At the HSE06 level, NaLiAg2Sr2S4 [Cm] (remark: doubtful: it includes the strain energy of another functional's geometry) shows an energy of mixing from NaLi3Sr2S4 and NaAg3Sr2S4 in the Cm structure of -7.392 meV/atom. At the GLLB-SC level, BeGeN2 [I-42d] shows an electron effective mass of 0.34 m_e. At the PBEsol level, LaTiIr<sub>2</sub>Ga [I-4m2, #119] shows a bulk modulus of 147 GPa. At the PET-OMAD-S (machine-learned potential) level, MgZn<sub>2</sub>Ir [Fm-3m, #225] shows a volume of 14.3 Å³/atom. According to r2SCAN-L, LaSc<sub>2</sub>O<sub>4</sub>I [P4/mmm, #123] has an electron effective mass of 0.79 m_e. According to PBEsol, PdPbF<sub>6</sub> [R-3, #148] (+2% biaxial strain in the (0001) plane, other dimensions held) has a static dielectric constant of 9.6. At the mBEEF level, BaSrMg4Ag6 [P6/mmm] shows a density of states within about 0.4 eV of the Fermi level of 0.455 states/eV per atom. At the HSE06 level, B2 CoFe [Pm-3m, #221] (-2.4% biaxial strain in the (110) plane) shows a magnetic moment of 2.48 μB/atom. Experiment gives unstrained CoFe (ordered CsCl type, Pm-3m) a saturation moment per atom of 2.5 μB (298 K, atomically ordered, approximate value). According to r²SCAN, In<sub>2</sub>Al<sub>3</sub>As<sub>2</sub>Sb<sub>3</sub> [R3m, #160] (-4.5% biaxial strain in the (0001) plane, other dimensions held) (remark: without LO-TO splitting) has a highest zone-center phonon of 393 cm-1. According to rVV10, Ge<sub>2</sub>NiF<sub>6</sub> [P-3, #147] has an electron effective mass of 2.29 m_e. At the SevenNet-l3i5 (machine-learned potential) level, monoclinic BaBiO<sub>3</sub> [C2/m, #12] (+1% biaxial strain in the (001) plane) shows an energy relative to the unstrained cell of 1.716 meV/atom and a mean in-plane stress, positive in tension of 1.586 GPa. According to r²SCAN, TiV<sub>2</sub> [Cmmm, #65] has a theoretical band gap of 0.00 eV.